Calculated properties

| Crystal | Symmetry | Theory | Result |
|---|---|---|---|
| Ni4Bi3PTe4 | P3m1 | r²SCAN+rVV10 | D(E) averaged from about 0.4 eV below to about 0.4 eV above EF 0.425 states/eV per atom; highest phonon frequency at q = 0 for the cell used in the calculation 294.3 cm-1; enthalpy of mixing ΔH_mix from the P3m1 end members NiPTe and NiBiTe 4.086 meV atom⁻¹ |
| BaHfSb2 | C2/m | DFT-PBEsol | D(E) averaged from about 0.4 eV below to about 0.4 eV above EF 0.277 states/eV per atom; highest phonon frequency at q = 0 for the cell used in the calculation 149.8 cm-1 |
| V3Mo | Fm-3m | DFT-r2SCAN | D(E) averaged from about 0.4 eV below to about 0.4 eV above EF 1.369 states/eV per atom; shear modulus (VRH average) 31.53 GPa; modulus of elasticity (Hill average) 90.16 GPa; highest phonon frequency at q = 0 for the cell used in the calculation 286.3 cm-1; enthalpy of mixing ΔH_mix with respect to pure Im-3m molybdenum and Im-3m vanadium -65.09 meV atom⁻¹; Voigt-Reuss-Hill Poisson ratio ν_VRH 0.430 |
| Hf2V3NbN6 | P-6m2 | DFT-r2SCAN | D(E) averaged from about 0.4 eV below to about 0.4 eV above EF 0.402 states/eV per atom |